Computed values

YCr2AlO6 (R3) (R3 ordering, 100% unlike pairs) was studied in PBEsol+DMFT, where its maximum PM-phase persistent d-shell moment equals 2.915 Bohr magnetons and its largest unscreened (instantaneous) d-shell local moment equals 3.058 Bohr magnetons.

TiPd (P4/nmm) (at the lattice parameters of TiAu) was studied in r2SCAN, where its density of states within about 0.2 eV of the Fermi energy equals 1.066 states/eV per atom and its average Fermi velocity equals 2.630 10⁵ m/s.

Experimentally, FePd3 (Cu3Au type (L1_2), Pm-3m) at ambient pressure has a saturation moment per atom of 0.975 μB. L12 FePd3 (under 5 GPa) was studied in WC, where its total magnetic moment per atom equals 1.06 Bohr magnetons per atom.

Within PBEsol, Pb2BiTaO6 (Pmm2) is found to have a heat of formation of -1.74 eV per atom.

Ti2MnRh2AuGa2 (P-4m2) (at the lattice parameters of Ti2MnRh2CuGa2) was studied in PBEsol, where its bulk modulus B_0 equals 255 GPa.

RaSb2O6 (P-31m) (+3% (0001) biaxial strain) was studied in MGGAC, where its theoretical E_g (direct) equals 3.432 eV.

Within HSE12s, Sr3SnSe (Pm-3m) is found to have a theoretical E_g (direct) of 0.313 eV.

Within HSE06, InScN2 (P-3m1) (P-3m1 order with 50% unlike pairs) is found to have a volume per atom of 14.0 Å³ per atom.

Au2AgSn (P4/mmm) was studied in r2SCAN (remark: without LO-TO splitting), where its highest Γ-point phonon frequency equals 152 1/cm.

Ca2Pt4AgSb3 (P-4m2) was studied in PET-OMat-S (machine-learned potential) (remark: without LO-TO splitting), where its highest Γ-point phonon frequency equals 212 1/cm.

SrAg2GeS4 (Pmn21) was studied in SCAN (remark: doubtful: it includes the strain energy of another functional's geometry), where its heat of formation equals -0.83 eV per atom.

Within PBEsol, Sc4In3N7 (I4/mmm) (at 12 GPa) is found to have a threshold energy for strong absorption (10 per micrometer) of 2.663 eV, a reflectance at 589 nm of 29.20 %, a real refractive index (589 nm) of 3.310, a k at 589 nm of 0.352, a real refractive index (193 nm) of 2.389 and a k at 193 nm of 1.578.